Relaxed structures from a DFT study of Ag on Zn's site in ZnO (P63mc)

They can include metastable forms and reference structures, such as a clean host or a free molecule. Learned potentials proposed many of the starting structures, and made any amorphous part.

A periodic cell (AgO150Zn149, net moment 1 μB), relaxed in HSEsol:
300
Lattice="16.0773 0 0 -8.0386 13.9233 0 0 0 15.5023" pbc="T T T"
O -0.196 1.967 1.914
O 3.407 1.973 1.93
O -6.438 12.769 1.923
O 6.476 1.862 1.96
O 9.645 1.86 1.958
O 12.814 1.861 1.959
O 8.043 4.644 1.961
O 11.249 4.644 1.961
O -1.635 4.679 1.959
O 1.606 4.654 1.964
O 4.851 4.68 1.96
O -3.219 7.424 1.958
O -0.001 7.433 1.962
O 3.213 7.432 1.962
O 6.433 7.424 1.958
O 9.646 7.42 1.961
O -4.806 10.168 1.959
O -1.604 10.209 1.962
O 1.606 10.211 1.96
O 4.816 10.208 1.962
O 8.017 10.166 1.959
O -3.209 12.991 1.966
O 0.002 12.992 1.962
O 3.208 12.991 1.962
O 6.417 12.988 1.964
Ag 1.618 0.926 2.559
Zn 4.881 0.922 2.587
Zn 8.057 0.922 2.585
Zn 11.234 0.921 2.585
Zn 14.414 0.922 2.58
Zn 6.433 3.715 2.575
Zn 9.646 3.713 2.577
Zn 12.859 3.714 2.573
Zn -0.023 3.761 2.58
Zn 3.237 3.773 2.587
Zn -1.612 6.517 2.585
Zn 1.605 6.51 2.581
Zn 4.826 6.519 2.585
Zn 8.038 6.498 2.577
Zn 11.253 6.497 2.577
Zn -3.201 9.269 2.585
Zn 0.002 9.285 2.581
Zn 3.209 9.285 2.582
Zn 6.413 9.268 2.585
Zn 9.645 9.279 2.574
Zn -4.793 12.021 2.584
Zn 7.997 12.018 2.585
Zn -1.601 12.062 2.581
Zn 1.605 12.062 2.581
Zn 4.81 12.061 2.581
O 14.462 0.923 4.55
O 0 3.722 4.55
O 6.43 3.713 4.545
O 9.646 3.712 4.545
O 12.863 3.712 4.544
O 1.607 6.501 4.548
O 8.037 6.498 4.545
O 11.255 6.498 4.545
O 0.001 9.284 4.547
O 3.212 9.284 4.547
O 9.646 9.283 4.545
O -1.605 12.065 4.548
O 1.607 12.065 4.547
O 4.819 12.065 4.548
O 1.618 0.927 4.626
O 4.836 0.924 4.554
O 8.044 0.925 4.552
O 11.25 0.924 4.551
O 3.218 3.726 4.554
O -1.607 6.503 4.551
O 4.822 6.505 4.552
O -3.21 9.279 4.551
O 6.424 9.28 4.551
O -4.814 12.059 4.552
O 8.029 12.06 4.553
Zn -0.038 1.879 5.167
Zn 3.263 1.883 5.174
Zn 6.445 1.86 5.168
Zn 9.647 1.859 5.169
Zn 12.852 1.858 5.165
Zn -1.615 4.648 5.165
Zn 1.607 4.649 5.17
Zn 8.04 4.642 5.16
Zn 11.254 4.641 5.159
Zn 4.833 4.651 5.168
Zn -3.218 7.424 5.168
Zn 0 7.429 5.167
Zn 3.214 7.429 5.168
Zn 6.433 7.425 5.169
Zn 9.646 7.425 5.16
Zn -4.82 10.198 5.167
Zn -1.605 10.21 5.168
Zn 1.607 10.211 5.168
Zn 4.819 10.21 5.167
Zn 8.035 10.199 5.167
Zn -6.43 12.945 5.171
Zn -3.21 12.991 5.171
Zn 0.001 12.993 5.168
Zn 3.212 12.992 5.167
Zn 6.424 12.992 5.17
O 0.001 1.856 7.125
O 3.218 1.858 7.131
O 6.431 1.857 7.133
O 9.647 1.857 7.133
O 12.863 1.856 7.13
O -1.607 4.64 7.13
O 1.608 4.641 7.135
O 4.824 4.642 7.133
O 8.039 4.641 7.127
O 11.254 4.641 7.126
O -3.216 7.425 7.133
O 0 7.427 7.132
O 3.215 7.427 7.132
O 6.431 7.426 7.133
O 9.646 7.425 7.126
O -4.824 10.21 7.132
O -1.608 10.211 7.132
O 1.607 10.211 7.132
O 4.822 10.21 7.132
O 8.038 10.21 7.132
O -6.431 12.994 7.128
O -3.216 12.996 7.136
O 0 12.995 7.132
O 3.214 12.995 7.132
O 6.431 12.995 7.134
Zn 1.609 0.928 7.75
Zn 8.04 0.928 7.75
Zn 11.254 0.928 7.748
Zn 6.433 3.715 7.749
Zn 9.647 3.715 7.747
Zn 12.86 3.714 7.746
Zn -1.608 6.498 7.748
Zn 1.607 6.5 7.75
Zn 4.823 6.499 7.75
Zn 8.04 6.497 7.748
Zn 11.252 6.496 7.747
Zn -3.215 9.281 7.749
Zn 6.429 9.282 7.749
Zn 9.646 9.279 7.748
Zn 4.821 12.066 7.749
Zn 4.827 0.928 7.755
Zn 14.468 0.928 7.751
Zn -0.001 3.714 7.751
Zn 3.217 3.716 7.754
Zn 0 9.283 7.751
Zn 3.214 9.283 7.751
Zn -4.822 12.064 7.754
Zn -1.607 12.066 7.75
Zn 1.607 12.066 7.751
Zn 8.037 12.065 7.752
O 1.608 0.928 9.712
O 4.82 0.93 9.717
O 8.038 0.928 9.714
O 11.254 0.928 9.712
O 14.472 0.93 9.714
O -0.001 3.709 9.715
O 3.216 3.71 9.717
O 6.432 3.714 9.712
O 9.646 3.714 9.711
O 12.86 3.714 9.709
O -1.608 6.498 9.712
O 1.607 6.498 9.713
O 4.822 6.498 9.714
O 8.039 6.497 9.712
O 11.253 6.497 9.711
O -3.216 9.283 9.713
O -0.001 9.283 9.715
O 3.214 9.283 9.715
O 6.43 9.283 9.713
O 9.646 9.281 9.711
O -4.827 12.068 9.717
O -1.608 12.067 9.714
O 1.607 12.067 9.715
O 4.822 12.066 9.712
O 8.041 12.068 9.716
Zn 0.003 1.855 10.341
Zn 3.212 1.855 10.342
Zn 6.432 1.858 10.331
Zn 9.646 1.857 10.33
Zn 12.86 1.858 10.328
Zn -1.61 4.641 10.328
Zn 1.607 4.643 10.328
Zn 4.825 4.642 10.331
Zn 8.039 4.642 10.332
Zn 11.253 4.641 10.331
Zn -3.217 7.425 10.33
Zn -0.001 7.426 10.332
Zn 3.215 7.426 10.333
Zn 6.431 7.426 10.33
Zn 9.646 7.425 10.332
Zn -4.825 10.209 10.33
Zn -1.608 10.21 10.333
Zn 1.607 10.211 10.334
Zn 4.822 10.21 10.333
Zn 8.039 10.209 10.329
Zn -6.432 12.998 10.342
Zn -3.215 12.995 10.33
Zn -0.001 12.995 10.333
Zn 3.215 12.995 10.332
Zn 6.429 12.994 10.327
O 0.005 1.853 12.307
O 3.209 1.854 12.308
O 6.431 1.858 12.294
O 9.645 1.858 12.294
O 12.859 1.858 12.291
O -1.611 4.642 12.291
O 1.607 4.645 12.29
O 4.825 4.642 12.293
O 8.038 4.641 12.296
O 11.253 4.641 12.295
O -3.217 7.425 12.293
O -0.001 7.426 12.296
O 3.214 7.426 12.296
O 6.431 7.425 12.294
O 9.646 7.426 12.296
O -4.825 10.208 12.293
O -1.609 10.211 12.297
O 1.607 10.211 12.298
O 4.822 10.21 12.296
O 8.038 10.208 12.292
O -6.432 13.001 12.308
O -3.214 12.994 12.293
O -0.001 12.995 12.297
O 3.214 12.995 12.296
O 6.426 12.993 12.289
Zn 1.607 0.928 12.947
Zn 4.827 0.926 12.911
Zn 8.039 0.929 12.913
Zn 11.253 0.929 12.913
Zn 14.463 0.925 12.906
Zn -0.001 3.719 12.906
Zn 3.215 3.719 12.91
Zn 6.431 3.714 12.916
Zn 9.646 3.713 12.915
Zn 12.861 3.713 12.915
Zn -1.609 6.498 12.913
Zn 1.607 6.499 12.917
Zn 4.823 6.498 12.913
Zn 8.038 6.498 12.915
Zn 11.253 6.497 12.915
Zn -3.216 9.281 12.913
Zn -0.001 9.282 12.916
Zn 3.214 9.282 12.916
Zn 6.43 9.282 12.913
Zn 9.645 9.282 12.916
Zn -4.82 12.064 12.91
Zn -1.608 12.067 12.918
Zn 1.607 12.067 12.916
Zn 4.821 12.066 12.916
Zn 8.032 12.064 12.908
O 1.608 0.928 14.928
O 4.833 0.923 14.872
O 8.041 0.927 14.876
O 11.249 0.926 14.875
O 14.454 0.92 14.865
O -0.001 3.729 14.866
O 3.215 3.728 14.87
O 6.43 3.713 14.88
O 9.646 3.714 14.878
O 12.861 3.713 14.878
O -1.609 6.502 14.875
O 1.606 6.502 14.881
O 4.822 6.502 14.876
O 8.038 6.497 14.879
O 11.253 6.497 14.878
O -3.214 9.281 14.876
O -0.001 9.283 14.88
O 3.213 9.283 14.88
O 6.426 9.28 14.875
O 9.645 9.282 14.879
O -4.813 12.06 14.87
O -1.607 12.066 14.882
O 1.606 12.066 14.88
O 4.818 12.065 14.88
O 8.023 12.059 14.868
Zn -0.031 1.872 15.485
Zn 3.24 1.873 15.492
Zn 6.435 1.857 15.501
Zn 9.645 1.857 15.496
Zn 12.856 1.856 15.5
Zn -1.611 4.646 15.5
Zn 1.606 4.644 15.499
Zn 4.825 4.647 15.5
Zn 8.038 4.641 15.499
Zn 11.254 4.641 15.499
Zn -3.217 7.425 15.496
Zn -0.003 7.427 15.497
Zn 3.216 7.427 15.498
Zn 6.431 7.426 15.496
Zn 9.646 7.426 15.499
Zn -4.822 10.206 15.5
Zn -1.61 10.209 15.498
Zn 1.606 10.211 15.496
Zn 4.822 10.209 15.498
Zn 8.034 10.206 15.5
Zn -6.435 12.963 15.489
Zn -3.216 12.994 15.5
Zn 0 12.996 15.498
Zn 3.212 12.996 15.497
Zn 6.426 12.994 15.498

A periodic cell (AgO150Zn149, charge -1), relaxed in HSEsol:
300
Lattice="16.0773 0 0 -8.0386 13.9233 0 0 0 15.5023" pbc="T T T"
Zn 6.417 1.85 0.002
Zn 9.646 1.856 -0.001
Zn 12.874 1.85 0.002
Zn -1.596 4.633 0.002
Zn 4.811 4.633 0.002
Zn 8.034 4.639 0.002
Zn 11.258 4.639 0.002
Zn -3.216 7.426 -0.001
Zn -0.002 7.423 0
Zn 3.216 7.423 0
Zn 6.43 7.426 -0.001
Zn 9.646 7.431 0.002
Zn -4.825 10.225 0.002
Zn -1.612 10.211 0
Zn 4.826 10.211 0
Zn 8.039 10.225 0.002
Zn -0.002 12.998 0
Zn 3.216 12.998 0
O -0.227 1.987 1.854
O 3.441 1.987 1.854
O -6.432 12.734 1.854
O 6.477 1.855 1.961
O 9.646 1.858 1.962
O 12.815 1.855 1.961
O 8.04 4.643 1.965
O 11.251 4.643 1.965
O -1.63 4.682 1.961
O 1.607 4.657 1.955
O 4.844 4.682 1.961
O -3.218 7.425 1.962
O 0.002 7.434 1.965
O 3.212 7.434 1.965
O 6.432 7.425 1.962
O 9.646 7.423 1.965
O -4.8 10.171 1.961
O -1.6 10.208 1.965
O 1.607 10.211 1.963
O 4.814 10.208 1.965
O 8.014 10.171 1.961
O -3.203 12.987 1.955
O 0.005 12.989 1.965
O 3.209 12.989 1.965
O 6.417 12.988 1.955
Zn 4.842 0.927 2.575
Zn 8.052 0.921 2.585
Zn 11.239 0.921 2.585
Zn 14.449 0.927 2.575
Zn -0.009 3.731 2.575
Zn 3.223 3.731 2.575
Zn 6.421 3.708 2.568
Zn 9.646 3.712 2.578
Zn 12.871 3.708 2.568
Zn -1.609 6.514 2.585
Zn 1.607 6.5 2.581
Zn 4.824 6.514 2.585
Zn 8.037 6.498 2.578
Zn 11.254 6.498 2.578
Zn -3.203 9.274 2.585
Zn 0.003 9.285 2.585
Zn 3.211 9.285 2.585
Zn 6.417 9.274 2.585
Zn 9.646 9.293 2.568
Zn -4.813 12.051 2.575
Zn -1.606 12.066 2.581
Zn 1.607 12.062 2.585
Zn 4.821 12.066 2.581
Zn 8.027 12.051 2.575
Ag 1.607 0.929 2.665
O 4.838 0.928 4.548
O 14.453 0.928 4.548
O -0.008 3.727 4.548
O 3.223 3.727 4.548
O 6.433 3.715 4.542
O 9.646 3.712 4.546
O 12.858 3.715 4.542
O 1.607 6.5 4.549
O 8.038 6.498 4.546
O 11.254 6.498 4.546
O 9.646 9.279 4.542
O -4.816 12.053 4.548
O -1.607 12.066 4.549
O 4.821 12.066 4.549
O 8.03 12.053 4.548
O 8.046 0.924 4.552
O 11.245 0.924 4.552
O -1.609 6.507 4.552
O 4.823 6.507 4.552
O -3.208 9.278 4.552
O 0.002 9.284 4.551
O 3.212 9.284 4.551
O 6.422 9.278 4.552
O 1.607 12.064 4.551
O 1.607 0.928 4.931
Zn -0.031 1.874 5.184
Zn 3.245 1.874 5.184
Zn 6.438 1.859 5.159
Zn 9.646 1.859 5.168
Zn 12.853 1.859 5.159
Zn -1.614 4.647 5.159
Zn 1.607 4.634 5.16
Zn 4.828 4.647 5.159
Zn 8.038 4.641 5.159
Zn 11.254 4.641 5.159
Zn -3.219 7.425 5.168
Zn 0.001 7.426 5.166
Zn 3.213 7.426 5.166
Zn 6.433 7.425 5.168
Zn 9.646 7.426 5.159
Zn -4.822 10.203 5.159
Zn -1.607 10.212 5.166
Zn 1.607 10.211 5.17
Zn 4.821 10.212 5.166
Zn 8.036 10.203 5.159
Zn -6.432 12.96 5.184
Zn -3.222 12.999 5.16
Zn -0.001 12.993 5.166
Zn 3.215 12.993 5.166
Zn 6.436 12.999 5.16
O 6.444 1.858 7.127
O 9.646 1.859 7.133
O 12.848 1.858 7.127
O 1.607 4.649 7.13
O 8.041 4.643 7.127
O 11.251 4.643 7.127
O -1.617 4.652 7.127
O 4.831 4.652 7.127
O -3.219 7.424 7.133
O -0.001 7.43 7.132
O 3.215 7.43 7.132
O 6.433 7.424 7.133
O 9.646 7.423 7.127
O -4.819 10.198 7.127
O -1.605 10.208 7.132
O 1.607 10.211 7.136
O 4.819 10.208 7.132
O 8.033 10.198 7.127
O -3.209 12.991 7.13
O 0.003 12.994 7.132
O 3.211 12.994 7.132
O 6.423 12.991 7.13
O -0.04 1.879 7.173
O 3.254 1.879 7.173
O -6.432 12.949 7.173
Zn 1.607 0.928 7.65
Zn 8.042 0.927 7.748
Zn 11.249 0.927 7.748
Zn 6.431 3.714 7.741
Zn 9.646 3.715 7.748
Zn 12.86 3.714 7.741
Zn -1.609 6.502 7.748
Zn 1.607 6.502 7.745
Zn 4.823 6.502 7.748
Zn 8.04 6.497 7.748
Zn 11.252 6.497 7.748
Zn -3.213 9.28 7.748
Zn 6.427 9.28 7.748
Zn 9.646 9.281 7.741
Zn -1.605 12.065 7.745
Zn 4.819 12.065 7.745
Zn 4.838 0.925 7.751
Zn 14.453 0.925 7.751
Zn -0.005 3.729 7.751
Zn 3.219 3.729 7.751
Zn 0 9.283 7.754
Zn 3.214 9.283 7.754
Zn -4.813 12.055 7.751
Zn 1.607 12.066 7.754
Zn 8.027 12.055 7.751
O 1.607 0.928 9.659
O 4.835 0.925 9.716
O 8.042 0.927 9.713
O 11.249 0.927 9.713
O 14.456 0.925 9.716
O -0.004 3.726 9.716
O 3.218 3.726 9.716
O 6.435 3.716 9.707
O 9.646 3.714 9.714
O 12.856 3.716 9.707
O -1.609 6.502 9.713
O 1.607 6.507 9.709
O 4.823 6.502 9.713
O 8.039 6.497 9.714
O 11.253 6.497 9.714
O -3.213 9.279 9.713
O 0 9.283 9.718
O 3.214 9.283 9.718
O 6.427 9.279 9.713
O 9.646 9.277 9.707
O -4.815 12.058 9.716
O -1.6 12.062 9.709
O 1.607 12.066 9.718
O 4.814 12.062 9.709
O 8.029 12.058 9.716
Zn 0.008 1.852 10.289
Zn 3.206 1.852 10.289
Zn 6.435 1.861 10.328
Zn 9.646 1.858 10.335
Zn 12.856 1.861 10.328
Zn -1.614 4.643 10.328
Zn 1.607 4.648 10.322
Zn 4.828 4.643 10.328
Zn 8.038 4.641 10.335
Zn 11.253 4.641 10.335
Zn -3.217 7.425 10.335
Zn -0.001 7.426 10.335
Zn 3.215 7.426 10.335
Zn 6.431 7.425 10.335
Zn 9.646 7.425 10.335
Zn -4.825 10.204 10.328
Zn -1.609 10.21 10.335
Zn 1.607 10.211 10.338
Zn 4.823 10.21 10.335
Zn 8.039 10.204 10.328
Zn -6.432 13.005 10.289
Zn -3.21 12.992 10.322
Zn 0 12.996 10.335
Zn 3.215 12.996 10.335
Zn 6.424 12.992 10.322
O -0.002 1.857 12.26
O 3.216 1.857 12.26
O 6.438 1.862 12.288
O 9.646 1.857 12.298
O 12.853 1.862 12.288
O -1.617 4.645 12.288
O 4.831 4.645 12.288
O 8.039 4.642 12.298
O 11.252 4.642 12.298
O 1.607 4.651 12.28
O -3.217 7.426 12.298
O -0.001 7.427 12.299
O 3.215 7.427 12.299
O 6.431 7.426 12.298
O 9.646 7.425 12.298
O -4.825 10.201 12.289
O -1.608 10.21 12.299
O 1.607 10.211 12.302
O 4.822 10.21 12.299
O 8.039 10.201 12.288
O -6.432 12.994 12.26
O -3.208 12.99 12.28
O 0 12.995 12.299
O 3.214 12.995 12.299
O 6.422 12.99 12.28
Zn 1.607 0.928 12.883
Zn 4.821 0.928 12.886
Zn 8.036 0.93 12.92
Zn 11.255 0.93 12.92
Zn 14.47 0.928 12.886
Zn 0 3.712 12.886
Zn 3.214 3.712 12.886
Zn 6.429 3.712 12.922
Zn 9.646 3.713 12.92
Zn 12.862 3.712 12.922
Zn -1.609 6.495 12.92
Zn 1.607 6.496 12.921
Zn 4.823 6.495 12.92
Zn 8.038 6.498 12.92
Zn 11.253 6.498 12.92
Zn -3.218 9.283 12.92
Zn -0.002 9.282 12.921
Zn 3.216 9.282 12.921
Zn 6.432 9.283 12.92
Zn 9.646 9.284 12.922
Zn -4.825 12.068 12.886
Zn -1.61 12.068 12.921
Zn 1.607 12.069 12.921
Zn 4.824 12.068 12.921
Zn 8.039 12.068 12.886
O 1.607 0.928 14.84
O 4.837 0.917 14.839
O 14.455 0.917 14.839
O 0.002 3.731 14.839
O 3.212 3.731 14.839
O -4.807 12.06 14.839
O 8.021 12.06 14.839
O 8.039 0.928 14.88
O 11.252 0.928 14.88
O 6.428 3.712 14.883
O 9.646 3.715 14.883
O 12.863 3.712 14.883
O -1.609 6.499 14.88
O 1.607 6.503 14.882
O 4.823 6.499 14.88
O 8.039 6.497 14.883
O 11.252 6.497 14.883
O -3.216 9.281 14.88
O -0.001 9.282 14.884
O 3.215 9.282 14.884
O 6.43 9.281 14.88
O 9.646 9.285 14.883
O -1.604 12.064 14.882
O 1.607 12.067 14.884
O 4.818 12.064 14.882
Zn -0.004 1.858 15.466
Zn 3.218 1.858 15.466
Zn 1.607 4.633 15.491
Zn 1.607 10.211 15.5
Zn -6.432 12.992 15.466
Zn -3.224 13 15.491
Zn 6.438 13 15.491
